Calculated properties

We ran r2SCAN on NiRu₂B₂ (space group #127) and found that its cell volume per atom is 10 Å^3/atom.